Calculated properties

Formula; Space group; Theory; Result
ordered Rb0.5Li0.5PmSe2; Cmcm, No. 63; r2SCAN+rVV10 shifted to the HSE06 gap; "n(0) 2.38; ε_inf 5.68; refractive index at 589 nm 2.57; optical birefringence (λ → ∞) 0.062; optical birefringence at 589 nm 0.101; energy at which direct absorption first reaches 1 per micrometre 2.64 eV"
TlSrO2Cl; P21/m, No. 11; r2SCAN shifted to the HSE06 gap; "n(0) 1.80; ε_inf 3.26; refractive index at 589 nm 1.85; optical birefringence (λ → ∞) 0.190; optical birefringence at 589 nm 0.213; Vd 23"
ordered Mg0.4Cd0.6Se; I-4m2, No. 119; r2SCAN+rVV10 shifted to the HSE06 gap; "n(0) 2.31; ε_inf 5.33; refractive index at 589 nm 2.50; optical birefringence (λ → ∞) 0.002; optical birefringence at 589 nm 0.020; energy at which direct absorption first reaches 1 per micrometre 2.29 eV"
KCmS4; P4/nbm, No. 125; r2SCAN shifted to the HSE06 gap; "n(0) 2.36; ε_inf 5.59; refractive index at 589 nm 2.51; optical birefringence (λ → ∞) 0.347; optical birefringence at 589 nm 0.424; energy at which direct absorption first reaches 1 per micrometre 2.89 eV"
CrIrSbO6; P42nm; r2SCAN+U shifted to the HSE06 gap; "n(0) 2.59; ε_inf 6.68; refractive index at 589 nm 1.80; optical birefringence (λ → ∞) 0.185; optical birefringence at 589 nm 0.202; energy at which direct absorption first reaches 1 per micrometre 1.70 eV"
Mg14ZnFeO16; P4/mmm, No. 123; r2SCAN+U shifted to the HSE06 gap; "n(0) 1.76; ε_inf 3.10; refractive index at 589 nm 1.78; optical birefringence (λ → ∞) 0.012; optical birefringence at 589 nm 0.014; Vd 49"
Cs2KBP2; C2/m; r2SCAN+rVV10 shifted to the HSE06 gap; "n(0) 2.13; ε_inf 4.54; refractive index at 589 nm 2.36; optical birefringence (λ → ∞) 0.278; optical birefringence at 589 nm 0.456; energy at which direct absorption first reaches 1 per micrometre 2.73 eV"
AmOS; Cmce, No. 64; r2SCAN shifted to the HSE06 gap; "n(0) 2.61; ε_inf 6.84; refractive index at 589 nm 3.56; optical birefringence (λ → ∞) 0.146; optical birefringence at 589 nm 0.357; energy at which direct absorption first reaches 1 per micrometre 2.12 eV"
Na2ZnSi2S6; Cc, No. 9; r2SCAN shifted to the HSE06 gap; "n(0) 2.08; ε_inf 4.33; refractive index at 589 nm 2.15; optical birefringence (λ → ∞) 0.026; optical birefringence at 589 nm 0.032; Vd 23"
RbK2In3F12; R-3m, No. 166; r2SCAN shifted to the HSE06 gap; "n(0) 1.40; ε_inf 1.96; refractive index at 589 nm 1.41; optical birefringence (λ → ∞) 0.020; optical birefringence at 589 nm 0.021; Vd 79"
K2Pb3Br8; C2/m, No. 12; r2SCAN shifted to the HSE06 gap + SOC; "n(0) 1.98; ε_inf 3.90; refractive index at 589 nm 2.07; optical birefringence (λ → ∞) 0.018; optical birefringence at 589 nm 0.025; Vd 13"
Hg2TcO2F4; C2/m, No. 12; r2SCAN+rVV10 shifted to the HSE06 gap; "n(0) 2.28; ε_inf 5.21; refractive index at 589 nm 2.48; optical birefringence (λ → ∞) 0.907; optical birefringence at 589 nm 1.126; energy at which direct absorption first reaches 1 per micrometre 2.41 eV"
CsEuW2O8; C2/c, No. 15; r2SCAN shifted to the HSE06 gap; "n(0) 2.04; ε_inf 4.14; refractive index at 589 nm 2.10; optical birefringence (λ → ∞) 0.057; optical birefringence at 589 nm 0.070; Vd 17"
C12H9F3N2Si; P-1, No. 2; r2SCAN+rVV10 shifted to the HSE06 gap; "n(0) 1.92; ε_inf 3.68; refractive index at 589 nm 2.18; optical birefringence (λ → ∞) 0.808; optical birefringence at 589 nm 1.327; energy at which direct absorption first reaches 1 per micrometre 2.52 eV"
ordered Ge0.4375Si0.5625; P1, No. 1; r2SCAN shifted to the HSE06 gap; "n(0) 3.49; ε_inf 12.2; refractive index at 589 nm 4.09; optical birefringence (λ → ∞) 0.004; optical birefringence at 589 nm 0.030; energy at which direct absorption first reaches 1 per micrometre 2.32 eV"
Cs2Li2HfSe4; C222, No. 21; r2SCAN+rVV10 shifted to the HSE06 gap; "n(0) 2.06; ε_inf 4.24; refractive index at 589 nm 2.15; optical birefringence (λ → ∞) 0.011; optical birefringence at 589 nm 0.010; Vd 16"
HgPu(PO4)2; C2/m, No. 12; r2SCAN shifted to the HSE06 gap; "n(0) 1.74; ε_inf 3.01; refractive index at 589 nm 1.77; optical birefringence (λ → ∞) 0.075; optical birefringence at 589 nm 0.088; Vd 31"
Rb3TaTe2S2; Fmm2, No. 42; r2SCAN+rVV10 shifted to the HSE06 gap; "n(0) 2.13; ε_inf 4.52; refractive index at 589 nm 2.31; optical birefringence (λ → ∞) 0.133; optical birefringence at 589 nm 0.275; energy at which direct absorption first reaches 1 per micrometre 2.54 eV"
Li4CrSiO6; C2, No. 5; r2SCAN+U shifted to the HSE06 gap; "n(0) 1.96; ε_inf 3.85; refractive index at 589 nm 2.06; optical birefringence (λ → ∞) 0.189; optical birefringence at 589 nm 0.275; energy at which direct absorption first reaches 1 per micrometre 2.44 eV"
C20H12Cl2HgN2; P2/c, No. 13; r2SCAN+rVV10 shifted to the HSE06 gap; "n(0) 2.01; ε_inf 4.06; refractive index at 589 nm 2.25; optical birefringence (λ → ∞) 0.181; optical birefringence at 589 nm 0.429; Vd 3.5"
La2MoO6; I-42m; r2SCAN shifted to the HSE06 gap; "n(0) 1.99; ε_inf 3.96; refractive index at 589 nm 2.03; optical birefringence (λ → ∞) 0.029; optical birefringence at 589 nm 0.032; Vd 32"
Mg2ZnBN3; P63/mmc, No. 194; r2SCAN shifted to the HSE06 gap; "n(0) 2.03; ε_inf 4.11; refractive index at 589 nm 2.24; optical birefringence (λ → ∞) 0.060; optical birefringence at 589 nm 0.174; energy at which direct absorption first reaches 1 per micrometre 2.11 eV"
CuMn5Cl12; C2/m, No. 12; r2SCAN+U+rVV10 shifted to the HSE06 gap; "n(0) 1.85; ε_inf 3.44; refractive index at 589 nm 2.06; optical birefringence (λ → ∞) 0.134; optical birefringence at 589 nm 0.408; energy at which direct absorption first reaches 1 per micrometre 2.11 eV"
AcInTe2; R-3m, No. 166; r2SCAN+rVV10 shifted to the HSE06 gap; "n(0) 2.99; ε_inf 8.94; refractive index at 589 nm 3.59; optical birefringence (λ → ∞) 0.032; optical birefringence at 589 nm 0.076; energy at which direct absorption first reaches 1 per micrometre 2.01 eV"